## 1:2 ordered perovskite Ba₃MgNb₂O₉
r2SCAN results
total magnetic moment per atom: 0.0 Bohr magnetons per atom

## Ni₄ZnAl₂Ge (I4/mmm, no. 139)
r2SCAN results
total magnetic moment per atom: 0.0 Bohr magnetons per atom

## Y₃SbTe₂ (P3̄m1, no. 164)
r2SCAN+rVV10 results
total magnetic moment per atom: 0.0 Bohr magnetons per atom

## MgSc(CN₂)N (P2₁/m, no. 11)
r2SCAN results
total magnetic moment per atom: 0.0 Bohr magnetons per atom

## BaSr₂Y₂Cu₂PtO₁₀ (Cm, no. 8)
r2SCAN+U results
total magnetic moment per atom: 0.0 Bohr magnetons per atom

## FeSeS (Pbca)
r2SCAN+rVV10 results
total magnetic moment per atom: 0.0 Bohr magnetons per atom

## TiSeS₂ (P2₁/m, no. 11)
rev-vdW-DF2 results
total magnetic moment per atom: 0.0 Bohr magnetons per atom

## AuBr (P4₂/ncm, no. 138)
HSEsol results
total magnetic moment per atom: 0.0 Bohr magnetons per atom

## LiSrP (P6₃/mmc, no. 194)
r2SCAN+rVV10 results
total magnetic moment per atom: 0.0 Bohr magnetons per atom

## AgSi₂As₃ (Cmc2₁, no. 36)
HSE06+D3 results
total magnetic moment per atom: 0.0 Bohr magnetons per atom

## SrV₂O₄ (P2₁/c, no. 14)
r2SCAN results
total magnetic moment per atom: 0.0 Bohr magnetons per atom

## Zn₂CoMn₉N₁₂ (Fmmm, no. 69)
r2SCAN results
total magnetic moment per atom: 0.0 Bohr magnetons per atom